First-principles data

DFT-PBE predicts that RhCuAl4 [I422] (-1% uniaxial strain along [110]) has a mean transverse strain of 0.328 %.
DFT-PBEsol predicts that TiMoSeS [P3m1] (-0.75% uniaxial strain along [11-20]) has a mean transverse strain of 0.209 %.
DFT-PBEsol gives rhombohedral Li2SbNbO6 [R-3] (-2% uniaxial strain along [11-20]) a mean transverse strain of 0.465 %.
DFT-PBEsol gives tetragonal Y2PCl3 [P4/mmm] (+3% uniaxial strain along [110]) a mean transverse strain of -0.660 %.
DFT-PBE predicts that rhombohedral AgLiTaNbO6 [R3] (-1% uniaxial strain along [0001]) has a mean transverse strain of 0.267 %.
DFT-PBEsol gives InGaO3 [R-3] (-0.5% uniaxial strain along [1-100]) a mean transverse strain of 0.186 %.
DFT (r2SCAN) predicts that rhombohedral ScAlO3 (scandium aluminate) [R3c] (+1% uniaxial strain along [1-100]) has a mean transverse strain of -0.315 %.
rev-vdW-DF2 predicts that trigonal ScGe2SbTe5 [P3m1] (-1% uniaxial strain along [1-100]) has a mean transverse strain of 0.287 %.
DFT-PBEsol gives ScGa2AlO6 [R3] (+1.2% uniaxial strain along [0001]) a mean transverse strain of -0.263 %.
DFT-PBE gives trigonal GaAlN2 [P3m1] (-1.5% uniaxial strain along [0001]) a mean transverse strain of 0.294 %.
DFT (r2SCAN) gives rhombohedral Cr4S3Se3 [R3] (+1.6% uniaxial strain along [0001]) a mean transverse strain of -0.363 %.
DFT-PBE gives rhombohedral Ga5As2Sb3 [R3m] (+1.5% uniaxial strain along [0001]) a mean transverse strain of -0.263 %.
DFT-PBE gives trigonal TiCoNiSi6 [P3m1] (-1% uniaxial strain along [11-20]) a mean transverse strain of 0.336 %.
PBE+D3(BJ) predicts that trigonal Bi2Se [P-3m1] (+1.2% uniaxial strain along [11-20]) has a mean transverse strain of -0.387 %.
DFT-PBEsol gives tetragonal NbP (niobium phosphide) [I4_1md] (-3% uniaxial strain along [110]) a mean transverse strain of 0.788 %.
DFT-PBE predicts that trigonal PbSi5Ge6 [P3m1] (+1% uniaxial strain along [0001]) has a mean transverse strain of -0.246 %.
DFT-PBEsol predicts that tetragonal KNaFeF4 [I4mm] (+1% uniaxial strain along [001]) has a mean transverse strain of -0.274 %.
PBE+D3(BJ) predicts that trigonal In3GaTeSe3 [P3m1] (+2% uniaxial strain along [11-20]) has a mean transverse strain of -0.574 %.
DFT-PBEsol gives tetragonal STO [I4/mcm] (-1% uniaxial strain along [001]) a mean transverse strain of 0.291 %.
DFT-PBEsol gives rhombohedral Al2NP [R3m] (-1% uniaxial strain along [1-100]) a mean transverse strain of 0.273 %.
DFT-PBE gives Mg2Ni3P [R-3m] (+1% uniaxial strain along [0001]) a mean transverse strain of -0.256 %.
rev-vdW-DF2 predicts that trigonal WMoSeSTe2 [P3m1] (-1.6% uniaxial strain along [11-20]) has a mean transverse strain of 0.290 %.
DFT-PBEsol gives SrCaZr2O6 [I-42m] (+2% uniaxial strain along [001]) a mean transverse strain of -0.549 %.
DFT-PBE gives tetragonal BaCaTi2O6 [P4mm] (-1% uniaxial strain along [110]) a mean transverse strain of 0.994 %.